Simulation summary

[DD-r2SCAN] monoclinic hafnium dioxide in P2_1/c, vacancy–yttrium defect pair (V(O)–Y(Hf)), on the O site with 3 Hf neighbours at a mean 2.08 Å, net spin 0 μB at charge -1 and 1 μB at charge -2 (remark: the pair isn't bound at some charges; such values missed their lab check): vertical photoionisation energy for electron release from charge state -2 = 1.36 eV